DFT results

Formula; Symmetry; System; Method; Remark; Result; lab value
BaSr2O3(100) slab; #71; thickness t = 3.7 Å; rigid-ion Morse (force field); -; surface energy σ 1.00 J m⁻²; -
RuIr3; P63/mmc; Co substituting for Ru, 1 in 6; DFT-HSE06; doubtful: it includes the strain energy of another functional's geometry; substitutional energy -0.58 eV; -
Ta2V3Rh; P63/mmc; Ti substituting for Ta, 1 in 12; r2SCAN+SOC; -; DOS near E_F (about ±0.4 eV) 0.898 states/eV per atom; -
WNi2Cu; #123; -; SevenNet-l3i5 (machine-learned potential); -; lowest Γ-point phonon frequency excluding acoustic modes (imaginary reported as negative) 99.83 cm^-1; -
AgInSiSe4; #82; -; DFT-HSE06; -; "theoretical max. energy gap near E_F 2.259 eV; theoretical energy gap between occupied and unoccupied states 2.259 eV"; -
Zr5Sn3S; #193; neutral missing Sn atom, 36-atom host supercell, chemical potentials taken from the elemental phases; r2SCAN+SOC; doubtful: it includes the strain energy of another functional's geometry; defect formation enthalpy ΔH_f 3.80 eV; -
KMnSb(100) slab; #129; thickness t = 11.4 Å; SCAN+rVV10; not the ground state; net magnetic moment μ 1.56 μB per atom; -
Ni4Cu3Al; I4/mmm; (100) surface, 5.4 Å film; DFT-PBEsol; -; surface energy σ 2.28 J m⁻²; -
tetragonal tungsten(VI) oxide; #130; -; CAM-B3LYP; -; "theoretical max. energy gap near E_F 4.580 eV; theoretical energy gap between occupied and unoccupied states 4.580 eV"; WO3 (phase not stated): band gap = 2.6 eV (direct)
FeAsSe; P21/c; (010) surface, 11.6 Å film; DFT-PBEsol; -; surface energy σ 1.32 J m⁻²; -
CsCdBiBr6; #149; -; DFT-PBEsol; -; "elastic stiffness constant C33 10.96 GPa; elastic stiffness constant C44 4.82 GPa; Poisson's ratio from the Hill-averaged bulk and shear moduli 0.346; longitudinal sound speed in the polycrystalline material 2.009 km/s; transverse acoustic velocity v_T in polycrystalline form 0.976 km/s; Debye temperature from elastic constants 95.00 K"; -
ZnGePAs; Cc; (010) surface, 15.7 Å film; WC; -; theoretical band gap 0.55 eV; -
Mg3La3Pd2In; P-62m; -; DFT-PBEsol; -; bulk modulus 59 GPa; -
Sb2SeTe2; #2; 2D sheet, 2-layer slab; r2SCAN+D3(BJ); -; E_vac − E_VBM 5.00 eV; -
Ag2Cu3(10-11) slab; #166; thickness t = 4.7 Å; DFT-HSE06; -; theoretical band gap 0.00 eV; -
Zr2In(001) slab; #12; thickness t = 13.8 Å; r2SCAN+rVV10; -; surface energy σ 1.73 J m⁻²; -
Hf2IrRhAs2; #115; -; DFT-r2SCAN; -; "density 11.95 g cm⁻³; mean nearest-neighbour distance 2.620 Å; mean Rh–neighbor distance (8 nearest neighbors) 2.619 Å; mean Ir–neighbor distance (8 nearest neighbors) 2.631 Å"; -
lead diselenide; #140; Mg dopant on a Pb site, 1-in-8 replacement; SCAN+rVV10; doubtful: it includes the strain energy of another functional's geometry; substitutional energy -1.05 eV; -
BiSb2Te4; R-3m; neutral Bi vacancy, 28-atom cell, from the pure elements; rev-vdW-DF2; doubtful: it includes the strain energy of another functional's geometry; defect formation enthalpy ΔH_f -0.42 eV; -
NpIrSn; P-62m; -; DFT-PBEsol; -; "DOS near E_F (about ±0.4 eV) 2.125 states/eV per atom; spin polarization near the Fermi level 82.43 %; maximum local spin moment 3.249 μB"; -
Ca5Pd2; C2/c; (001) surface, 3.8 Å film; DFT (LDA); doubtful: it includes the strain energy of another functional's geometry; surface energy σ 0.74 J m⁻²; -
V2Pt9Au; #123; Ni dopant on a Pt site (site 4 of 4), 1-in-18 replacement; OFR2; -; "DOS near E_F (about ±0.4 eV) 0.951 states/eV per atom; spin polarization near the Fermi level 34.41 %; maximum local spin moment 1.079 μB"; -
NiB2SiO6; #148; Bi dopant on a Ni site, 1-in-7 replacement; DFT-PBEsol; -; substitutional energy 1.04 eV; -
lanthanum yttrium oxide; #148; -; DFT-r2SCAN; -; "theoretical max. energy gap near E_F 4.572 eV; theoretical energy gap between occupied and unoccupied states 4.572 eV"; -